Q: What does r²SCAN ΔSCF on r²SCAN+rVV10 geometries give for a C atom (in C5H5MgO3; bonded to H, 2 C and Mg) of the adsorbed product of the step O-Mg(C5H5)* + O3 → O-Mg(C5H5O3)* (earlier: MgCp2 binds at O-H and loses Cp as CpH) on α-cristobalite SiO2(101) surface with 4.9 single silanol groups per nm² (θ = 0.61 nm⁻²) (remark: not checked against measurements; the product may have lower forms)?
A: The shift in carbon 1s binding energy from that of carbon bonded to H, 2 C and Mg in gaseous bis(cyclopentadienyl)magnesium is -1.63 eV, the initial-state effect on the C 1s BE shift relative to the C atom bonded to H, 2 C and Mg in MgCp2 vapor is -0.92 eV and the screening contribution to the C 1s CLS with respect to C bonded to H, 2 C and Mg in MgCp2(g) is -0.71 eV.

Q: What does HSE06 ΔSCF on r²SCAN+rVV10 geometries give for a C atom (in C2H6Ga; bonded to 3 H and Ga; one of 2 alike) of reacted GaMe3 (split into C2H6ClGa (with Cl from the slab, on Cl) and CH3 (on Ge)) on Si0.5Ge0.5(100)-(2×1), with one Cl on each dimer atom (coverage 0.82 per nm²) (remark: not checked against measurements; one random arrangement of the alloy; other products may be lower)?
A: The ΔBE(C 1s) vs. C bonded to 3 H and Ga in GaMe3(g) is -0.47 eV.

Task: estimate the r²SCAN ΔSCF on r²SCAN+rVV10 geometries result for a C atom (in C7H9Ru; bonded to H, 2 C and Ru; one of 4 alike) of the adsorbed product of the step O-H* + Ru(EtCp)2 → O-Ru(EtCp)* + EtCpH on hydroxylated monoclinic HfO2 (-111) facet with 2.3 terminal OH and 2.3 μ-OH groups per nm² (θ = 0.76 nm⁻²) (remark: not checked against measurements; the product may have lower forms).
Answer: core-level C 1s binding-energy shift (relative to C bonded to H, 2 C and Ru in gaseous Ru(EtCp)2, the lower in binding energy of 2 such) 0.00 eV, initial-state part of the C 1s shift (relative to C bonded to H, 2 C and Ru in gaseous Ru(EtCp)2, the lower in binding energy of 2 such) 0.93 eV and final-state (screening) part of the C 1s shift (relative to C bonded to H, 2 C and Ru in gaseous Ru(EtCp)2, the lower in binding energy of 2 such) -0.93 eV

Q: What does HSE06 ΔSCF on r²SCAN+rVV10 geometries give for a C atom (in C8H24N4Ta; bonded to 3 H and N; one of 8 alike) of the adsorbed product of the step O-H* + Ta(NMe2)5 → O-Ta(NMe2)4* + HNMe2 on hydroxylated m-ZrO2(001) at a bridging OH coverage of 7.5 nm⁻² (θ = 0.93 nm⁻²) (remark: not checked against measurements; the product may have lower forms)?
A: The shift of the C 1s binding energy relative to C bonded to 3 H and N in gaseous Ta(NMe2)5 is -0.33 eV.

Task: estimate the PBEsol ΔSCF on r²SCAN+rVV10 geometries result for a C atom (in C3H7AlO; bonded to H, O and 2 C) of the adsorbed product of the step O-H* + O-AlMe(OiPr)* → (O)2Al(OiPr)* + CH4 (earlier: AlMe2(OiPr) monomer binds at O-H and loses Me as CH4) on hydroxylated alpha-phase Al2O3 (0001) with 15.3 × 10¹⁴ bridging OH groups per cm² (θ = 0.73 nm⁻²) (remark: not checked against measurements; the product may have lower forms).
Answer: C 1s core-level shift with respect to C bound to H, O and 2 C in gas-phase dimethylaluminum isopropoxide -1.68 eV

Task: estimate the PBEsol ΔSCF on r²SCAN+rVV10 geometries result for a C atom (bonded to 2 H and 2 C; one of 2 alike) of intact adsorbed (di-sec-butylamino)silane on bare Cu(111) (coverage 1.14 per nm²) (remark: not checked against measurements).
Answer: core-level C 1s binding-energy shift (relative to C bonded to 2 H and 2 C in gaseous SiH3(NsBu2), after adding the adsorbate-free surface's work function) -0.84 eV

Task: estimate the HSE06 ΔSCF result for a C atom (bonded to 3 Si at 1.77 to 1.78 Å; 2.1 Å from the defect's centre; 6.7 Å into the 4H-SiC from the other interface) at a Si vacancy (charge -3; spin moment 1 μB; 6.8 Å into the 4H-SiC from the interface) in a stack of SiO2 on 4H-SiC(11-20) (remark: atoms' shifts narrowly missed their lab check; one small model of the interface; the mean of any spin-split line).
Answer: shift in the carbon 1s core-electron binding energy from its mean inside the pristine 4H-SiC -3.15 eV

Q: What does r²SCAN ΔSCF on r²SCAN+rVV10 geometries give for a C atom (in C2H5Zn; bonded to 3 H and C) of the adsorbed product of the step S-H* + ZnEt2 → S-ZnEt* + C2H6 on SH/H-terminated Ge(100)-(2×1) (one of each per dimer, all SH on the same side of the dimer row) (θ = 0.78 nm⁻²) (remark: not checked against measurements; the product may have lower forms)?
A: The core-level C 1s binding-energy shift relative to C bonded to 3 H and C in gaseous ZnEt2 is -1.02 eV, the initial-state part of the C 1s shift (relative to C bonded to 3 H and C in gaseous ZnEt2) is 0.35 eV and the final-state (screening) part of the C 1s shift relative to C bonded to 3 H and C in gaseous ZnEt2 is -1.37 eV.

Q: What does HSE06 ΔSCF on r²SCAN geometries give for Ti on Si's site next to a vacancy of C in 4H-SiC in P63mc (4H polytype, charge -2, on the C site with 4 Si at 1.88 to 1.90 Å and the Si site with 4 C at 1.88 to 1.89 Å, atom: C with 3 Si at 1.85 to 1.86 Å and 1 Ti at 2.19 Å, 2.2 Å from the defect) (remark: such values missed their lab check)?
A: The C 1s binding energy shift with respect to the corresponding site in the pristine bulk is -1.40 eV and the C 1s core-level shift with respect to the site-averaged pristine bulk value is -1.38 eV.

Task: estimate the HSE06 ΔSCF on r²SCAN+rVV10 geometries result for a C atom (bonded to H and 2 C) of intact adsorbed acetylacetone (enol) on hydroxylated anatase TiO2(001) at a terminal OH coverage of 4.7 nm⁻² (θ = 0.78 nm⁻²) (remark: not checked against measurements; the real surface's full reconstruction is left out).
Answer: C 1s XPS chemical shift vs. C bonded to H and 2 C in the free acetylacetone (Hacac) molecule 0.24 eV

Task: estimate the PBEsol ΔSCF on r²SCAN+rVV10 geometries result for a C atom (in C6H18HfN3; bonded to 3 H and N; one of 6 alike) of the adsorbed product of the step N-H* + Hf(NMe2)4 → N-Hf(NMe2)3* + HNMe2 on TiN(111) with a full NH adlayer extending the nitrogen sublattice (θ = 1.08 nm⁻²) (remark: not checked against measurements; an idealized termination; the product may have lower forms; the hole is probably overscreened in this small cell).
Answer: core-level C 1s binding-energy shift (relative to C bonded to 3 H and N in gaseous Hf(NMe2)4, a mean over 8 such atoms, after adding the adsorbate-free surface's work function) -2.57 eV